- intermetallic Cu2Sn [P4/nmm]: r²SCAN+rVV10 (remark: with most of the surface rearranged) elongation of the Wulff shape 1, flatness of the minimum-surface-energy crystal shape 1.22, percentage area of the main crystallographic form in the equilibrium habit 33 %, weighted surface energy γ̄ (Wulff shape) 1.189 J m⁻², formation energy of a 5 nm nanoparticle 0.161 eV/atom, sphericity of the Wulff shape 0.96
- zirconium nickel silicide ZrNi3Si2 [C2/m]: r2SCAN elongation of the Wulff shape 1.02, flatness of the minimum-surface-energy crystal shape 1.03, percentage area of the main crystallographic form in the equilibrium habit 35.9 %, weighted surface energy γ̄ (Wulff shape) 2.13 J m⁻², formation energy of a 5 nm nanoparticle -0.548 eV/atom, sphericity of the Wulff shape 0.94
- nickel palladium platinum germanide NiPdPtGe [Fmmm]: r2SCAN elongation of the Wulff shape 1.09, flatness of the minimum-surface-energy crystal shape 1.01, percentage area of the main crystallographic form in the equilibrium habit 41 %, weighted surface energy γ̄ (Wulff shape) 1.581 J m⁻², formation energy of a 5 nm nanoparticle -0.158 eV/atom, sphericity of the Wulff shape 0.96
- strontium nickel uranium oxide Sr2NiUO6 [P21/c]: r²SCAN+U elongation of the Wulff shape 1.04, flatness of the minimum-surface-energy crystal shape 1.025, percentage area of the main crystallographic form in the equilibrium habit 25 %, weighted surface energy γ̄ (Wulff shape) 1.06 J m⁻², formation energy of a 5 nm nanoparticle -2.906 eV/atom, sphericity of the Wulff shape 0.94
- V2O(AsO4) [C2/m]: r2SCAN elongation of the Wulff shape 1.06, flatness of the minimum-surface-energy crystal shape 1.19, percentage area of the main crystallographic form in the equilibrium habit 41 %, weighted surface energy γ̄ (Wulff shape) 0.36 J m⁻², formation energy of a 5 nm nanoparticle -1.990 eV/atom, sphericity of the Wulff shape 0.89
- calcium mercury oxide CaHgO2 [R-3m]: r2SCAN elongation of the Wulff shape 2.14, flatness of the minimum-surface-energy crystal shape 1, percentage area of the main crystallographic form in the equilibrium habit 100 %, weighted surface energy γ̄ (Wulff shape) 0.48 J m⁻², formation energy of a 5 nm nanoparticle -1.837 eV/atom
- NaLiZnP2O7 [P21/c]: r2SCAN elongation of the Wulff shape 1.57, flatness of the minimum-surface-energy crystal shape 1.11, percentage area of the main crystallographic form in the equilibrium habit 42 %, weighted surface energy γ̄ (Wulff shape) 0.585 J m⁻², formation energy of a 5 nm nanoparticle -2.305 eV/atom, sphericity of the Wulff shape 0.86
- intermetallic ThAu2 [P6/mmm]: r2SCAN elongation of the Wulff shape 1, flatness of the minimum-surface-energy crystal shape 1.342, percentage area of the main crystallographic form in the equilibrium habit 48 %, weighted surface energy γ̄ (Wulff shape) 1.23 J m⁻², formation energy of a 5 nm nanoparticle -0.556 eV/atom, sphericity of the Wulff shape 0.94
- lanthanum aluminum germanide LaAl2Ge2 [P-3m1]: r²SCAN+rVV10 elongation of the Wulff shape 1, flatness of the minimum-surface-energy crystal shape 1.048, percentage area of the main crystallographic form in the equilibrium habit 28 %, weighted surface energy γ̄ (Wulff shape) 0.94 J m⁻², formation energy of a 5 nm nanoparticle -0.384 eV/atom, sphericity of the Wulff shape 0.93
- Pd5HgSb [P4/mmm]: r²SCAN+rVV10 elongation of the Wulff shape 1, flatness of the minimum-surface-energy crystal shape 1.07, weighted surface energy γ̄ (Wulff shape) 1.493 J m⁻², formation energy of a 5 nm nanoparticle -0.128 eV/atom, sphericity of the Wulff shape 0.97
- niobium oxide Nb4O5 [P42/nmc]: r2SCAN elongation of the Wulff shape 1.05, flatness of the minimum-surface-energy crystal shape 1, weighted surface energy γ̄ (Wulff shape) 1.57 J m⁻², formation energy of a 5 nm nanoparticle -2.253 eV/atom, sphericity of the Wulff shape 0.90
- uranium zirconium carbide UZrC2 [R-3m]: r2SCAN elongation of the Wulff shape 1.02, flatness of the minimum-surface-energy crystal shape 1, percentage area of the main crystallographic form in the equilibrium habit 100 %, weighted surface energy γ̄ (Wulff shape) 1.477 J m⁻², formation energy of a 5 nm nanoparticle -0.436 eV/atom, sphericity of the Wulff shape 0.81
- intermetallic NiCu3 [Cmmm]: r2SCAN elongation of the Wulff shape 1.04, flatness of the minimum-surface-energy crystal shape 1.03, percentage area of the main crystallographic form in the equilibrium habit 26 %, weighted surface energy γ̄ (Wulff shape) 1.783 J m⁻², formation energy of a 5 nm nanoparticle 0.219 eV/atom, sphericity of the Wulff shape 0.95
- rubidium magnesium phosphate (RbMgPO4) [Pnma]: r2SCAN elongation of the Wulff shape 1.09, flatness of the minimum-surface-energy crystal shape 1.36, percentage area of the main crystallographic form in the equilibrium habit 45 %, weighted surface energy γ̄ (Wulff shape) 0.59 J m⁻², formation energy of a 5 nm nanoparticle -2.626 eV/atom, sphericity of the Wulff shape 0.917
- barium tantalum oxide BaTa4O6 [P4/mmm]: r2SCAN elongation of the Wulff shape 1, flatness of the minimum-surface-energy crystal shape 1.26, percentage area of the main crystallographic form in the equilibrium habit 37 %, weighted surface energy γ̄ (Wulff shape) 1.501 J m⁻², formation energy of a 5 nm nanoparticle -2.502 eV/atom
- lanthanum indium telluride La4InTe3 [I4/mmm]: r²SCAN+rVV10 elongation of the Wulff shape 1.03, flatness of the minimum-surface-energy crystal shape 1, weighted surface energy γ̄ (Wulff shape) 0.67 J m⁻², formation energy of a 5 nm nanoparticle -1.347 eV/atom
- manganese germanide Mn8Ge [Fmmm]: r2SCAN elongation of the Wulff shape 1, flatness of the minimum-surface-energy crystal shape 1.049, percentage area of the main crystallographic form in the equilibrium habit 23 %, weighted surface energy γ̄ (Wulff shape) 1.52 J m⁻², formation energy of a 5 nm nanoparticle 0.130 eV/atom, sphericity of the Wulff shape 0.96
- SrMg2N2 [P-3m1]: r2SCAN elongation of the Wulff shape 1.13, flatness of the minimum-surface-energy crystal shape 1, percentage area of the main crystallographic form in the equilibrium habit 89 %, weighted surface energy γ̄ (Wulff shape) 0.86 J m⁻², formation energy of a 5 nm nanoparticle -0.761 eV/atom, sphericity of the Wulff shape 0.836
- intermetallic Hf4CdIn10Al [P4mm]: r²SCAN+rVV10 elongation of the Wulff shape 1, flatness of the minimum-surface-energy crystal shape 1.07, weighted surface energy γ̄ (Wulff shape) 1.14 J m⁻², formation energy of a 5 nm nanoparticle 0.011 eV/atom, sphericity of the Wulff shape 0.92, relative area of the {001} form in the equilibrium morphology 10.7 %
- titanium boride Ti3B4 [Immm]: r2SCAN elongation of the Wulff shape 1.01, flatness of the minimum-surface-energy crystal shape 1.28, weighted surface energy γ̄ (Wulff shape) 2.907 J m⁻², formation energy of a 5 nm nanoparticle -0.761 eV/atom, sphericity of the Wulff shape 0.91
- Er4ZnIn3 [P4/mmm]: r²SCAN+rVV10 elongation of the Wulff shape 1.02, flatness of the minimum-surface-energy crystal shape 1, weighted surface energy γ̄ (Wulff shape) 1.26 J m⁻², formation energy of a 5 nm nanoparticle -0.316 eV/atom, sphericity of the Wulff shape 0.94
- chalcopyrite BeSiAs2: r²SCAN+rVV10 elongation of the Wulff shape 1.04, flatness of the minimum-surface-energy crystal shape 1, percentage area of the main crystallographic form in the equilibrium habit 39 %, weighted surface energy γ̄ (Wulff shape) 1.206 J m⁻², formation energy of a 5 nm nanoparticle -0.116 eV/atom, sphericity of the Wulff shape 0.94
- Sc4SnS2 [Cmcm]: r²SCAN+rVV10 elongation of the Wulff shape 1.16, flatness of the minimum-surface-energy crystal shape 1.03, percentage area of the main crystallographic form in the equilibrium habit 54 %, weighted surface energy γ̄ (Wulff shape) 1.138 J m⁻², formation energy of a 5 nm nanoparticle -1.323 eV/atom, sphericity of the Wulff shape 0.90
- Mn2Au5 [C2/m]: r2SCAN elongation of the Wulff shape 1.02, flatness of the minimum-surface-energy crystal shape 1.01, weighted surface energy γ̄ (Wulff shape) 1.139 J m⁻², formation energy of a 5 nm nanoparticle -0.102 eV/atom, sphericity of the Wulff shape 0.93